Computed values

According to r2SCAN meta-GGA, a Si vacancy near the interface of SiO2 on 4H-SiC(1-100) (1.9 Å into the 4H-SiC from interface 1, at a site bonded to 4 C) (remark: one site in one model; the defect moves or rebonds away from this site; a broken-symmetry spin state; the same calculation in HSE06 missed its lab check) has a 0/-2 trap level above the valence band edge of 4H-SiC of 1.92 eV.